monoclinic SnGa₄S₇ (Pc), P atom occupying a S lattice site (site 4 of 7), on 1 of 14 sublattice sites / DFT-HSE06 / computed maximum bandgap in the neighbourhood of the Fermi energy 2.790 eV / computed electronic gap between occupied and empty levels 0.000 eV [experiment: undoped SnGa4S7 (monoclinic, Pc): band gap = 3.1 eV]
hexagonal Ga₃N₂As (P6₃mc) / DFT-r2SCAN / a-axis length 3.428 Å / cell length c 17.34 Å